compound, symmetry, system, functional, remark, net spin moment [μB/atom]
F2MnS6, C2/m, -, r2SCAN+D3(BJ), not the ground state, 0.56
AgFeO2 (silver iron oxide), -, "(001) film, around 10 Å in thickness, indices relative to the ordered structure's axes, outermost Ag exchanged for Cu", DFT (PBEsol), -, 0.79
MgV2Se4, C2/m, "(010) surface, 5.1 Å film", rMS-RPBEl, -, 0.19
VSnS4, Imma, "(110) surface, 4.9 Å film", hybrid DFT (HSE06), -, 0.17
Sc-Ti-In compound Sc5TiIn6, Immm, "(001) face, 13.3 Å thick film", SOGGA, -, 0.19
Co-Pd-Ni compound Co2Pd3Ni, P3m1, -, hybrid DFT (HSE06), -, 0.98
Hf-Nb-Mn compound HfNbMn2, Fm-3m, "(110) face, 4.3 Å thick film", hybrid DFT (HSE06), -, 0.94
KMnF3, -, "(100) film, about 9 Å thick, with Br for the outermost F", DFT (LDA), -, 1.00
Co-Cu-Al compound CoCu5Al, R3m, "(11-20) face, 5.1 Å thick film", r2SCAN+rVV10, -, 0.28
CrIr2, P-62m, "(10-10) surface, 18.5 Å film", DFT (PBEsol), -, 0.15
AsPPu2, P4/mmm, -, DFT (r2SCAN), -, 2.50
Ti-Mn-Ir-Zn compound TiMnIrZn, -, "(110) film, ≈8 Å thick, Ti → Hf substitution at the outermost Ti sites", DFT (r2SCAN), -, 0.76
KMnCl3 (potassium manganese chloride), P2_1/m, "(001) face, 8.0 Å thick film", hybrid DFT (HSE06), not the ground state, 1.00
Fe6PdNi5, Cmmm, "(010) surface, 5.3 Å film", HSE12s, "doubtful: the cells may be in different spin or electronic states, so their differences needn't come from the stated change", 2.03
brannerite-type O6Ti2U, -, "(110) face, 6.8 Å thick film", PBEsol+SOC, -, 0.18
NiBiO4 (nickel bismuth oxide), I4_1md, "(110) face, 7.1 Å thick film", DFT (r2SCAN), -, 0.17